We ran rev-vdW-DF2//r²SCAN+rVV10 on MoCl5 adsorbed on a full inhibitor layer of methanesulfonic acid (bound by MeSO3H + OH* → CH3SO3* + H2O; 3.4 per nm²), less one molecule per cell, on a-SiO2 with a surface OH coverage of 4.1 per nm² (supercell area of 1.45 nm²) (remark: not checked against measurements; one patch of a glass that a learned potential made; the slab has a lower form) and found that its energy change on adsorption of the intact molecule (negative if bound) is -0.80 eV.
We ran rev-vdW-DF2//r²SCAN+rVV10 on trichloro(cyclopentadienyl)hafnium adsorbed on amorphous MoO3 with 4.1 OH/nm² (model of the native oxide on Mo) (supercell area of 1.46 nm²) (remark: not checked against measurements; one patch of a glass that a learned potential made) and found that its energy change on adsorption of the intact molecule (negative if bound) is -0.95 eV.
We ran r²SCAN+rVV10 on MoO2Cl2 adsorbed on native oxide of Co metal (wurtzite CoO(0001) model, 5.7 bridging OH groups per nm²) (supercell area of 1.40 nm²) (remark: not checked against measurements; includes a rearrangement of the surface) and found that its energy change on adsorption of the intact molecule (negative if bound) is -3.09 eV.
When tricarbonyl(trimethylenemethane)ruthenium adsorbed on a full inhibitor layer of ethanol (bound by EtOH + OH* → C2H5O* + H2O; 5.4 per nm²), less one molecule per cell, on a-Al2O3 with a surface OH coverage of 7.2 per nm² (supercell area of 1.11 nm²) is calculated with ωB97M-V//r²SCAN+rVV10 (remark: not checked against measurements; one patch of a glass that a learned potential made; the slab has a lower form), the energy change on adsorption of the intact molecule (negative if bound) is -0.79 eV.
When MoOF4 adsorbed on a-HfO2 with a surface OH coverage of 6.7 per nm² (supercell area of 1.19 nm²) is calculated with HSE06-D3(BJ)//r²SCAN+rVV10 (remark: not checked against measurements; includes a rearrangement of the surface; one patch of a glass that a learned potential made; the adsorbed molecule has a nearly broken bond), the energy change on adsorption of the intact molecule (negative if bound) is -2.30 eV.
We ran rev-vdW-DF2//r²SCAN+rVV10 on methoxo(methyl)bis(methylcyclopentadienyl)hafnium adsorbed on a full inhibitor layer of pyridine (bound by pyridine → pyridine*; 2.5 per nm²) on pristine Ru(0001) (supercell area of 1.57 nm²) (remark: not checked against measurements) and found that its energy change on adsorption of the intact molecule (negative if bound) is -0.75 eV.
When (cyclopentadienyl)tris(dimethylamido)hafnium adsorbed on a full inhibitor layer of acetic acid (bound by AcOH → C2H3O2* + ½ H2; 6.7 per nm²), less one molecule per cell, on pristine Cu(111) (supercell area of 1.48 nm²) is calculated with rev-vdW-DF2//r²SCAN+rVV10 (remark: not checked against measurements), the energy change on adsorption of the intact molecule (negative if bound) is -0.49 eV.
When HfCl4 adsorbed on a full inhibitor layer of butylphosphonic acid (bound by BuPO3H2 + OH* → PC4H10O3* + H2O; 4.5 per nm²) on hydroxylated monoclinic ZrO2 (-111) surface with a bridging OH density of 4.5 nm⁻² (supercell area of 1.33 nm²) is calculated with rev-vdW-DF2//r²SCAN+rVV10 (remark: not checked against measurements; includes a rearrangement of the surface; the reference layer relaxed to a lower form), the energy change on adsorption of the intact molecule (negative if bound) is -0.96 eV.
We ran rev-vdW-DF2//r²SCAN+rVV10 on MoCl5 adsorbed on a full inhibitor layer of trimethoxy(propyl)silane (bound by Si(nPr)(OMe)3 + H* → SiC5H13O2* + CH4O; 1.8 per nm²), less one molecule per cell, on TiN(111) terminated by a full O overlayer where the next N plane would sit, with one H per three O (supercell area of 1.62 nm²) (remark: not checked against measurements; the adsorbed precursor is ionized, so this holds only at about one per cell) and found that its energy change on adsorption of the intact molecule (negative if bound) is -1.92 eV.
When MoCl5 adsorbed on a full inhibitor layer of pyrrole (bound by pyrrole → C4H4N* + ½ H2; 4.7 per nm²) on pristine W(110) (supercell area of 1.48 nm²) is calculated with r²SCAN+rVV10 (remark: not checked against measurements; the adsorbed precursor is ionized, so this holds only at about one per cell), the energy change on adsorption of the intact molecule (negative if bound) is -2.49 eV.
When RuO4 adsorbed on amorphous Si3N4 with 4.3 F and 4.3 NH per nm² (1.16 nm² cell) is calculated with optB88-vdW//r²SCAN+rVV10 (remark: not checked against measurements; one patch of a glass that a learned potential made; the slab has a lower form), the energy change on adsorption of the intact molecule (negative if bound) is -0.62 eV.
We ran optB88-vdW//r²SCAN+rVV10 on triethylaluminium adsorbed on a full inhibitor layer of butanethiol (bound by BuSH → C4H9S* + ½ H2; 5.9 per nm²) on bare Mo(110) (1.54 nm² cell) (remark: not checked against measurements) and found that its energy change on adsorption of the intact molecule (negative if bound) is -0.72 eV.